1. YFe₂GaC (space group Cmcm): r²SCAN mass density 6.56 g/cm³, energy above the convex hull of competing phases 54 meV per atom, cohesive energy per atom 5.08 eV/atom, total DOS at the Fermi energy 0.42 per eV per atom
2. NiGe₃ (space group P-3m1): r²SCAN mass density 6.65 g/cm³, energy above the convex hull of competing phases 57 meV per atom, cohesive energy per atom 4.15 eV/atom, total DOS at the Fermi energy 0.26 per eV per atom
3. Sc₃Se₅ (space group C2/m): r2SCAN+rVV10 mass density 4.51 g/cm³, energy above the convex hull of competing phases 110 meV per atom, cohesive energy per atom 5.01 eV/atom, total DOS at the Fermi energy 0.40 per eV per atom
4. SrMo₂SnAs₆ (space group P-1): r²SCAN mass density 6.48 g/cm³, energy above the convex hull of competing phases 66 meV per atom, cohesive energy per atom 3.75 eV/atom, total DOS at the Fermi energy 0.24 per eV per atom
5. BaNi₂TiO₆ (space group C2/m): r2SCAN+U mass density 5.72 g/cm³, energy above the convex hull of competing phases 41 meV per atom, total DOS at the Fermi energy 0.13 per eV per atom
6. Zn₂MoO₅ (space group Pnnm): r²SCAN mass density 4.33 g/cm³, energy above the convex hull of competing phases 77 meV per atom, cohesive energy per atom 4.67 eV/atom
7. Ba2SiP4 (space group I-42d): r²SCAN mass density 3.88 g/cm³, energy above the convex hull of competing phases -26 meV per atom, cohesive energy per atom 4.14 eV/atom
8. Co3Ni4Pt (space group Pmmm): r²SCAN mass density 11.09 g/cm³, energy above the convex hull of competing phases 12 meV per atom, cohesive energy per atom 4.86 eV/atom, total DOS at the Fermi energy 0.72 per eV per atom
9. Mo₄C (space group P-3m1): r²SCAN mass density 9.44 g/cm³, energy above the convex hull of competing phases 295 meV per atom, cohesive energy per atom 5.81 eV/atom, total DOS at the Fermi energy 0.78 per eV per atom
10. CaAu₂Al (space group Pnma): r²SCAN mass density 9.36 g/cm³, energy above the convex hull of competing phases 7 meV per atom, cohesive energy per atom 3.87 eV/atom, total DOS at the Fermi energy 0.32 per eV per atom
11. Cu6HfO8 (space group Fm-3m): r2SCAN+U mass density 5.90 g/cm³, energy above the convex hull of competing phases 65 meV per atom
12. manganese(III) oxide (Mn₂O₃) (space group C2/c): r2SCAN+U mass density 5.05 g/cm³ [lab value: Mn2O3 (phase not stated): density 4.81 g/cm³]